| compound | symmetry | case | method | remark | result |
|---|---|---|---|---|---|
| Si<sub>2</sub>N<sub>2</sub>O in non-crystalline form | - | reaction Si-N + NH3 → Si-NH2 + H-N of one molecule with one Si-N bond, at one 1.72 Å bond picked as typical, with the attacked Si bonded to 4 N, and the leaving N to 3 Si at angles of 118° and 128° to the bond | PBE0-D3(BJ) on r2SCAN+rVV10 geometries | a learned potential made the glass | calculated gap of the cell at Γ (before the molecule comes) 4.96 eV; calculated gap of the cell at Γ (with the molecule beside it, before it reacts) 5.18 eV |
| amorphous In-Zn-O with In:Zn = 1:1 | - | O atom (bonded to 3 In and 2 Zn at 2.16 to 2.40 Å), defect-free, quenched sample 4 | LAK on r2SCAN geometries | such values missed their lab check; a learned potential made the glass; the sign means little, as η is near 1 | quadrupole coupling C_Q of ¹⁷O -1.63 MHz |
| amorphous HfO<sub>2</sub> with 6.7×10¹⁴ OH/cm² | - | reaction O-[C4H12NSi]* + HfCl4 → O-HfCl3* + [C4H12NSi]Cl at a full inhibitor layer of bis(dimethylamino)dimethylsilane (bound by SiMe2(NMe2)2 + H* → SiC4H12N* + C2H7N; 1.7 per nm²), 1.19 nm² cell | r2SCAN+rVV10 | not checked against measurements; an unconfirmed saddle; one patch of a glass that a learned potential made | transition-state energy (relative to the separated reactants) 0.92 eV; activation barrier (from the adsorbed state) 3.12 eV |
| an SnS-type monolayer of GeS | - | at +4% strain along the armchair axis with the other axis held, in a form with no polar shift, on the polar form's lattice | HSE06 on r2SCAN+rVV10 geometries | not checked against measurements | energy relative to the polar form 1060.03 meV per 4-atom cell |
| perovskite SrHfO<sub>3</sub> with 1 Hf substituting for Sr and 1 Sr vacancy per 8 formula units | - | lowest arrangement found, stress-free, space group Pmm2, pseudocubic axes a ≤ b ≤ c | LDA | the same calculation in r2SCAN+rVV10 missed its lab check | soft-mode frequency along a 45 cm-1; soft-mode frequency along b 75 cm-1; soft-mode frequency along c 167 cm-1; soft-mode share of the ionic permittivity along a 0.42; soft-mode share of the ionic permittivity along b 0.14; soft-mode share of the ionic permittivity along c 0.11 |
| amorphous InGaZnO<sub>4</sub> generated with a cooling rate of 270 K/ps | - | In atom (bonded to 5 O; to 6 O without the defect; 3.43 Å from the defect) at an O vacancy holding two H (charge 0; as two H on metals; the missing O was bonded to 1 In, 1 Ga and 2 Zn; nearest metals Ga at 1.9 Å, Zn at 2.1 Å, Zn at 3.1 Å, In at 3.3 Å and In at 3.4 Å) | HSE06 on r2SCAN geometries | such values missed their lab check, which had only other elements; a learned potential made the glass; includes a lasting rearrangement of the glass | quadrupole coupling C_Q of ¹¹⁵In 278 MHz |
| missing oxygen atom in amorphous Ga-Zn oxide with an Ga-to-Zn atomic ratio of 2:1 | - | 168-atom sample no. 6 | HSE06 + transition-state theory with r2SCAN prefactors | a learned potential made the glass; not checked against measurements | activation energy of the defect's diffusivity (charge +2, 100 to 400 °C) 1.12 eV; log10 of the diffusivity's Arrhenius prefactor in cm²/s (charge +2, 100 to 400 °C) -1.6 |
| wurtzite AlN | P63mc | Ce on Al's site, with the pure elements as reservoirs | HSE | a hybrid suits this metal reservoir poorly; not checked against measurements | formation energy with Fermi level in mid gap 2.08 eV; most stable charge with Fermi level in mid gap 0.00 e; formation energy with Fermi level at valence band top (charge +1) -0.44 eV; formation energy with Fermi level at valence band top (charge 0) 2.08 eV |
| Sc<sub>4</sub>C<sub>3</sub> | I-43d | - | rev-vdW-DF2 | not checked against measurements | harmonic enthalpy of formation at 298 K -0.631 eV/atom |
| CoSi<sub>2</sub> | Fm-3m | 0.2 at.% excess Si | RPBE + transition-state theory with r2SCAN vibrations | the same calculation in r2SCAN missed its lab check on diffusion in compounds; the vibrations may not be converged with the k-points; a lower path may exist | log10 of the net-transport (not tracer) diffusivity of Co in cm²/s at 100 °C -34.7; log10 of the net-transport (not tracer) diffusivity of Co in cm²/s at 300 °C -23.8; log10 of the net-transport (not tracer) diffusivity of Co in cm²/s at 400 °C -20.8 |
| vacuum-separated ZrO<sub>2</sub> (001) slab containing 6 cation planes and constructed from the non-centrosymmetric orthorhombic structure (space group Pca2_1) | - | polar axis c, with 1 × (O replaced by 2 F) on each face per 27 Å² cell, faces named by its polarization as cut | r2SCAN+rVV10 | not checked against measurements; the film left that phase as it relaxed, and what it became depends on the search | mean bond length in cation layer 1 (counted from the polarization's positive face) 2.097 Å; mean bond length in cation layer 2 (counted from the polarization's positive face) 2.139 Å; mean bond length in cation layer 3 (counted from the polarization's positive face) 2.141 Å; mean bond length in cation layer 4 (counted from the polarization's positive face) 2.141 Å; mean bond length in cation layer 5 (counted from the polarization's positive face) 2.139 Å; mean bond length in cation layer 6 (counted from the polarization's positive face) 2.097 Å |
| gas-phase ion-pair formation e⁻ + ZnMe(SiH3) → ZnMe⁺ + SiH3⁻ + e⁻ | - | - | CCSD(T)//ωB97X-D3(BJ) | not checked against measurements | thermochemical threshold energy at 0 K 8.88 eV |